## Co1 Fe5 Pt4 (Pmmm)
EAM (force field) results
remark: without LO-TO splitting
highest optical phonon frequency at Γ: 260 cm⁻¹

## Al1 Cl6 Fr2 Na1 (Fm-3m)
GGA-PBEsol results
remark: without LO-TO splitting
highest optical phonon frequency at Γ: 330 cm⁻¹

## Mo5 V4 (C2/m)
GGA-PBEsol results
remark: without LO-TO splitting
highest optical phonon frequency at Γ: 294 cm⁻¹

## Au3 Bi3 Sn1 (R-3)
MACE-MPA-0 (machine-learned potential) results
remark: without LO-TO splitting
highest optical phonon frequency at Γ: 117 cm⁻¹

## WMo2Cr (P4/mmm)
SevenNet-0 (machine-learned potential) results
remark: without LO-TO splitting
highest optical phonon frequency at Γ: 186 cm⁻¹

## SrCuCo2F8 (Cmmm)
GGA-PBEsol results
remark: without LO-TO splitting
highest optical phonon frequency at Γ: 455 cm⁻¹

## Hg2SiTe4 (I-42m)
PET-MAD-S 1.6 (machine-learned potential) results
remark: without LO-TO splitting
highest optical phonon frequency at Γ: 344 cm⁻¹

## Al1 B2 Ga1 P4 (Cm)
GGA-PBEsol results
remark: without LO-TO splitting
highest optical phonon frequency at Γ: 718 cm⁻¹